{"compound": "ordered BaIn1.5Ga2.5", "space_group": "#115", "method": "r2SCAN", "average atomic basin volume of barium from Bader analysis [Å3]": 27.8, "average atomic basin volume of indium from Bader analysis [Å3]": 27.8, "average atomic basin volume of gallium from Bader analysis [Å3]": 23.0}
{"compound": "Bi2NiMnO6", "space_group": "#15", "method": "r2SCAN+U", "average atomic basin volume of bismuth from Bader analysis [Å3]": 17.0, "average atomic basin volume of nickel from Bader analysis [Å3]": 8.7, "average atomic basin volume of manganese from Bader analysis [Å3]": 6.7, "average atomic basin volume of oxygen from Bader analysis [Å3]": 11.4}
{"compound": "Li3Mg2RuO6", "space_group": "#12", "method": "r2SCAN", "average atomic basin volume of lithium from Bader analysis [Å3]": 3.0, "average atomic basin volume of magnesium from Bader analysis [Å3]": 4.4, "average atomic basin volume of ruthenium from Bader analysis [Å3]": 9.6, "average atomic basin volume of oxygen from Bader analysis [Å3]": 13.7}
{"compound": "Sc3Ni2Ag", "space_group": "#123", "method": "r2SCAN", "average atomic basin volume of scandium from Bader analysis [Å3]": 11.3, "average atomic basin volume of nickel from Bader analysis [Å3]": 21.3, "average atomic basin volume of silver from Bader analysis [Å3]": 25.5}
{"compound": "Sr5ZnIn2", "space_group": "Pbam", "method": "r2SCAN", "average atomic basin volume of strontium from Bader analysis [Å3]": 25.0, "average atomic basin volume of zinc from Bader analysis [Å3]": 48.6, "average atomic basin volume of indium from Bader analysis [Å3]": 58.6}
{"compound": "ZnGa2O4", "space_group": "Imma", "method": "r2SCAN", "average atomic basin volume of zinc from Bader analysis [Å3]": 8.1, "average atomic basin volume of gallium from Bader analysis [Å3]": 7.9, "average atomic basin volume of oxygen from Bader analysis [Å3]": 12.0}
{"compound": "La3CeNd2N6", "space_group": "#12", "method": "r2SCAN", "average atomic basin volume of lanthanum from Bader analysis [Å3]": 19.9, "average atomic basin volume of cerium from Bader analysis [Å3]": 17.4, "average atomic basin volume of neodymium from Bader analysis [Å3]": 18.1, "average atomic basin volume of nitrogen from Bader analysis [Å3]": 16.2}
{"compound": "Zr6Co5Ru", "space_group": "#65", "method": "r2SCAN", "average atomic basin volume of zirconium from Bader analysis [Å3]": 14.2, "average atomic basin volume of cobalt from Bader analysis [Å3]": 18.4, "average atomic basin volume of ruthenium from Bader analysis [Å3]": 23.0}
{"compound": "KNaOsCl6", "space_group": "P312", "method": "r2SCAN+rVV10", "average atomic basin volume of potassium from Bader analysis [Å3]": 21.6, "average atomic basin volume of sodium from Bader analysis [Å3]": 9.0, "average atomic basin volume of osmium from Bader analysis [Å3]": 13.8, "average atomic basin volume of chlorine from Bader analysis [Å3]": 32.7}
{"compound": "NaAu2F7", "space_group": "#15", "method": "r2SCAN", "average atomic basin volume of sodium from Bader analysis [Å3]": 8.5, "average atomic basin volume of gold from Bader analysis [Å3]": 17.8, "average atomic basin volume of fluorine from Bader analysis [Å3]": 15.2}
{"compound": "SrCaPtAu", "space_group": "#38", "method": "r2SCAN", "average atomic basin volume of strontium from Bader analysis [Å3]": 19.2, "average atomic basin volume of calcium from Bader analysis [Å3]": 14.9, "average atomic basin volume of platinum from Bader analysis [Å3]": 35.6, "average atomic basin volume of gold from Bader analysis [Å3]": 33.7}
{"compound": "KLiAl2I8", "space_group": "#147", "method": "r2SCAN+rVV10", "average atomic basin volume of potassium from Bader analysis [Å3]": 27.7, "average atomic basin volume of lithium from Bader analysis [Å3]": 4.2, "average atomic basin volume of aluminum from Bader analysis [Å3]": 6.8, "average atomic basin volume of iodine from Bader analysis [Å3]": 52.1}
{"compound": "LaCr4Al8", "space_group": "#139", "method": "r2SCAN", "average atomic basin volume of lanthanum from Bader analysis [Å3]": 21.8, "average atomic basin volume of chromium from Bader analysis [Å3]": 16.5, "average atomic basin volume of aluminum from Bader analysis [Å3]": 16.4}
{"compound": "Zn2Ga6Sn", "space_group": "#123", "method": "r2SCAN", "average atomic basin volume of zinc from Bader analysis [Å3]": 16.2, "average atomic basin volume of gallium from Bader analysis [Å3]": 17.9, "average atomic basin volume of tin from Bader analysis [Å3]": 25.6}
{"compound": "Ba4Au3Ge5", "space_group": "P-6m2", "method": "r2SCAN", "average atomic basin volume of barium from Bader analysis [Å3]": 28.1, "average atomic basin volume of gold from Bader analysis [Å3]": 30.1, "average atomic basin volume of germanium from Bader analysis [Å3]": 27.4}
{"compound": "Hf3C2N", "space_group": "Immm", "method": "r2SCAN", "average atomic basin volume of hafnium from Bader analysis [Å3]": 11.0, "average atomic basin volume of carbon from Bader analysis [Å3]": 13.8, "average atomic basin volume of nitrogen from Bader analysis [Å3]": 12.6}